Computed values

formula  symmetry  case  theory  remark  result  lab value
3C-SiC  F-43m  Sn_Si defect, 1 in every 27 substituted  PBE  -  calculated width of the largest electronic gap close to EF 1.317 eV; calculated highest occupied to lowest unoccupied eigenvalue gap 1.317 eV  undoped SiC (3C, F-43m): band gap 2.23 eV (300 K)
Si3C  P-4m2  V_Si^0 defect (next to 2 C), cell size N_atoms = 32  PBE  doubtful: the result may have an error that comes from the set-up or the analysis  average outward displacement of the defect's nearest neighbors 0.335 angstrom  -